Computed values

Compound; Space group; Method; Result; observed
Na2TcF6; P42/mnm; a test of r2SCAN's magnetic order (no splitting calculated); mean AM spin splitting at the HSE06 level 0.000 eV; -
BiGaO3; P4mm; r²SCAN; net magnetic moment μ 0.00 Bohr magnetons per atom; -
lanthanum titanium germanide LaTiGe3; P63/mmc, #194; r²SCAN; calculated electronic band gap 0.00 eV; -
Na3Li7S5; I4mm; r2SCAN+rVV10; net magnetic moment μ 0.00 Bohr magnetons per atom; -
K5As2O4N9; P1, #1; r2SCAN+rVV10; V/N 17.3 A^3/atom; -
RbFeO8S2; P2/m, #10; HSE06; E_form -1.22 eV atom⁻¹; -
RbCdIn2P3; Ama2; r²SCAN; V/N 28.0 A^3/atom; -
strontium iron phosphide SrFe2P2; I4/mmm, #139; r²SCAN; "modulus of elasticity in shear 44 GPa; tensile modulus 108 GPa"; -
sodium palladium bromide Na2PdBr6; P-31m, #162; r2SCAN+rVV10; E_form -0.85 eV atom⁻¹; -
platinum copper boride Pt9Cu3B5; P-62m, #189; r²SCAN; E_form -0.24 eV atom⁻¹; -
BaBe2P2; I4/mmm; PBE; "density 4.00 g/cm3; energy relative to competing phases -178 meV atom⁻¹; E_coh per atom 4.00 eV atom⁻¹"; -
manganese aluminum bromide MnAlBr5; C2/c, #15; r2SCAN+U+rVV10; "degree of spin polarisation of a current flowing in the best direction 0.0 %; maximum altermagnetic spin splitting 0.00 eV; mean altermagnetic spin-splitting energy ⟨ΔE⟩ 0.000 eV; altermagnetic (AM) stabilisation energy ΔE = min(E_non-AM) − min(EAM) -0.4 meV per magnetic atom"; -
fluorite-type In2Au; -; PBEsol; net magnetic moment μ 0.00 Bohr magnetons per atom; -
KPd2Pb2 intermetallic; I4/mmm, #139; r²SCAN; calculated electronic band gap 0.00 eV; -
lacroixite (NaAlPO4F); -; r²SCAN; r2SCAN high-frequency relative permittivity 2.47; -
Rb2AuBi intermetallic; Cmcm, #63; r2SCAN+rVV10; "modulus of elasticity in shear 6 GPa; tensile modulus 16 GPa"; -
Li2CdS2; P-4m2; HSEsol; E_form -1.12 eV atom⁻¹; -
rhodium palladium cadmium hydride RhPdCd2H; P4/mmm, #123; r²SCAN; V/N 14.1 A^3/atom; -
rock-salt lead telluride; Fm-3m, #225; r2SCAN+rVV10; bulk modulus B0 45 GPa; bulk modulus = 41.1 GPa (single crystal, 303.2 K, from single-crystal elastic constants)
rubidium calcium vanadium fluoride Rb2CaVF6; Fm-3m, #225; PET-OMat; (∂P/∂T)_V at 300 K (MLIP) 2.53 MPa/K; -
TaPt intermetallic; Cmcm, #63; PBE; "density 18.51 g/cm3; energy relative to competing phases 84 meV atom⁻¹; E_coh per atom 7.39 eV atom⁻¹; electronic density of states at the Fermi level N(EF) 1.00 per eV per atom"; -
layered perovskite MoSr2O4; I4/mmm, #139; r²SCAN; "density 5.61 g/cm3; energy relative to competing phases -7 meV atom⁻¹; E_coh per atom 5.69 eV atom⁻¹; electronic density of states at the Fermi level N(EF) 0.14 per eV per atom"; -
hafnium oxysulfide (HfOS); P213, #198; PBE; net magnetic moment μ 0.00 Bohr magnetons per atom; -
YbOBr; P4/nmm; r2SCAN+rVV10; "density 7.65 g/cm3; energy relative to competing phases 5 meV atom⁻¹; E_coh per atom 5.07 eV atom⁻¹"; density = 7.504 g/cm³